Crystal, Symmetry, System, Method, "Distance from the Sb atom to its nearest neighbour, Te (charge +3) [Å]", Displacement of the Sb atom from the lattice site (charge +3) [Å], "Distance from the Sb atom to its nearest neighbour, Mg (charge +2) [Å]", Displacement of the Sb atom from the lattice site (charge +2) [Å]
Mg₃CdTe₄, P4̄3m, "Sb dopant on a Te site, ordered alloy", r2SCAN+rVV10, 2.90, 1.57, 2.87, 1.08